Computed values

formula  system  method  remark  result
Si-N bond scission by aqueous HF in Si(NHSiH3)2(NH2)-NHSiH3 (a model cluster for Si3N4)  associative attack at 1 molar etchant, with 3 more water molecules included explicitly  ωB97M-V/C-PCM//B3LYP-D4  this method missed its lab check  Gibbs energy of the second intermediate relative to the separated reactants (adduct, 25 °C) 34.8 kJ/mol; Gibbs energy of the third transition state relative to the separated reactants (H transfer, 25 °C) 41.4 kJ/mol; Gibbs energy of the third intermediate relative to the separated reactants (adduct, 25 °C) 2.0 kJ/mol
the aqueous cleavage of the Si-O bond of Si(OH)3-OH by HF with H3PO4  3 further explicit waters, etchant at 1 mol/L, its parts already together, associative path  LC-ωPBE-D3(BJ)/SMD//B3LYP-D4  this method missed its lab check  Gibbs energy of the second intermediate relative to the separated reactants (adduct, 25 °C) 17.9 kJ/mol; Gibbs energy of the third intermediate relative to the separated reactants (adduct, 25 °C) 22.9 kJ/mol
the aqueous cleavage of the Si-N bond of Si(NHSiH3)2(OH)-NHSiH3 (a cluster model of silicon nitride) by HF with H3PO4  3 further explicit waters, etchant at 1 mol/L, its parts already together, associative path  PBE0-D3(BJ)/SMD//B3LYP-D4  this method missed its lab check  Gibbs energy of the second intermediate relative to the separated reactants (adduct, 25 °C) 6.0 kJ/mol